Calculated properties

crystal	symmetry	system	theory	result
SNF	P-421c	at 2 GPa	rev-vdW-DF2	E_onset (α = 10 μm⁻¹) 4.016 eV; reflectivity at 589 nm 13.35 %; n(589 nm) 2.151; extinction coefficient at 589 nm 0.000; n(193 nm) 1.911; extinction coefficient at 193 nm 0.569
H2Ca2O3	P-3m1	+1.6% uniaxial strain along [11-20]	r2SCAN+rVV10	E_onset (α = 10 μm⁻¹) 5.586 eV; reflectivity at 589 nm 7.141 %; n(589 nm) 1.729; extinction coefficient at 589 nm 0.000; n(193 nm) 1.911; extinction coefficient at 193 nm 0.436
Ag2GeSTe2	#36	-	DFT-HSE06	E_onset (α = 10 μm⁻¹) 1.365 eV; reflectivity at 589 nm 30.41 %; n(589 nm) 3.074; extinction coefficient at 589 nm 1.036; n(193 nm) 1.853; extinction coefficient at 193 nm 1.851
PbHg2S3	#9	-	DFT-r2SCAN	E_onset (α = 10 μm⁻¹) 1.802 eV; reflectivity at 589 nm 32.53 %; n(589 nm) 3.415; extinction coefficient at 589 nm 0.868; n(193 nm) 1.711; extinction coefficient at 193 nm 1.542
InGa3PSb3	#38	-	DFT-r2SCAN	E_onset (α = 10 μm⁻¹) 1.633 eV; reflectivity at 589 nm 41.15 %; n(589 nm) 4.261; n(193 nm) 0.918; extinction coefficient at 193 nm 2.400
Y2ScGaN4	#119	-	DFT-HSE06	E_onset (α = 10 μm⁻¹) 2.542 eV; reflectivity at 589 nm 27.72 %; n(589 nm) 3.223; extinction coefficient at 589 nm 0.051; n(193 nm) 2.442; extinction coefficient at 193 nm 1.633
AlAsSiS	#156	+1% biaxial strain in the (0001) plane	rMGGAC	E_onset (α = 10 μm⁻¹) 3.161 eV; reflectivity at 589 nm 22.54 %; n(589 nm) 2.808; extinction coefficient at 589 nm 0.000; n(193 nm) 2.187; extinction coefficient at 193 nm 1.731
CdZnSSe	#186	-	Hartree-Fock	E_onset (α = 10 μm⁻¹) 8.756 eV; reflectivity at 589 nm 8.681 %; n(589 nm) 1.835; extinction coefficient at 589 nm 0.000; n(193 nm) 2.013; extinction coefficient at 193 nm 0.000